compound  case  method  remark  B-O distance in the transition state (breaking bond) [Å]  magnitude of the transition state's imaginary frequency (rigid slab) [cm-1]  net Bader charge on the adsorbate in the transition state [e]  zero-point correction to the forward barrier [eV]
transfer of hfac from adsorbed BOC(CF3)(CHC(CF3)(O)) to the Ir(111) surface to leave an adsorbed B atom  hfac: hexafluoroacetylacetonate  rev-vdW-DF2  the barrier may be too low, as DFT didn't follow the whole path; a much lower path may exist  2.03  14  -0.42  -0.02
elementary step *BO → *B + *O on the Si-terminated tetragonal MoSi2(112) surface  -  rev-vdW-DF2  a lower path, on which other bonds change too, may exist  2.13  291  -2.66  -0.06